DFT results

PBEsol gives the (100) surface of RhCuF8 [Imm2] (6.2 Å film) a largest spin moment on one atom of 0.911 μB.